Calculated properties

Compound	Symmetry	Case	Method	Remark	Result	experiment
NbCu	P4/mmm, no. 123	-	BEEF-vdW	-	electronic density of states near the Fermi level (within about 0.2 eV) 0.894 states/eV per atom; average vF 5.204 10⁵ m/s; Voigt–Reuss–Hill shear modulus 50.41 GPa; Hill-averaged Young's modulus 136.5 GPa; C11 222.5 GPa; C12 124.5 GPa	-
RbScMnCl6	P312, no. 149	-	LDA	-	maximum local spin moment 4.295 μ_B	-
Li2LaS3	P-3m1, no. 164	-	r²SCAN	-	electronic density of states near the Fermi level (within about 0.2 eV) 0.758 states/eV per atom	-
Ga2O3	R3m	-1% biaxial strain in the (0001) plane	B1WC	-	calculated smallest direct gap 3.593 eV	unstrained Ga2O3 (β, monoclinic, C2/m): smallest direct gap 4.76 eV
InGa3AlN5	R3m	-0.8% biaxial strain in the (0001) plane	PET-OMat-S (machine-learned potential)	-	lowest zone-center optical phonon frequency (negative if imaginary) 69.75 cm^-1	-
alpha-tungstia	P4/ncc, no. 130	-	PET-OMAD-S (machine-learned potential)	without LO-TO splitting	ω_max(Γ) 1045 cm^-1	-
TaIr2Ni	P4/mmm, no. 123	-	HSE12s	-	electronic density of states near the Fermi level (within about 0.2 eV) 0.642 states/eV per atom; average vF 3.461 10⁵ m/s	-
Zr5CN4	P-6m2, no. 187	-	r²SCAN	-	ΔHf -1.30 eV per atom	-
Al2Si2AsP	Cm	-	SOGGA	-	hole eff. mass (directional harmonic avg.) 0.260 m_0	-
K3ScCl6	R-3, no. 148	-	revTPSS	doubtful: it includes the strain energy of another functional's geometry	ΔHf -2.12 eV per atom	-
NbTaWMo	Cmm2, no. 35	-	HSE06	-	ΔHf -0.07 eV per atom	-
Ga2B2AsSb3	R3m, no. 160	-	HSE06	-	calculated smallest direct gap 0.475 eV	-